{"compound": "β-silicon nitride", "space_group": "P6₃/m, #176", "system": "O at an interstitial site (Oᵢ), -1 charge state, S = 1/2, symmetry close to Cs", "method": "HSE06", "remark": "this charge is never the stable one", "sum of N atomic spin populations [electrons]": 0.25, "sum of O atomic spin populations [electrons]": 0.76, "sum of Si atomic spin populations [electrons]": -0.02}
{"compound": "sinoite (disilicon dinitride oxide)", "system": "P incorporated on the Si sublattice (P_Si), q = -2, S = 1/2, approximately C1 symmetry", "method": "DD-PBE0 on HSE06 geometries", "remark": "this charge is never the stable one", "sum of N atomic spin populations [electrons]": 0.21, "sum of O atomic spin populations [electrons]": 0.08, "sum of P atomic spin populations [electrons]": 0.67, "sum of Si atomic spin populations [electrons]": 0.04}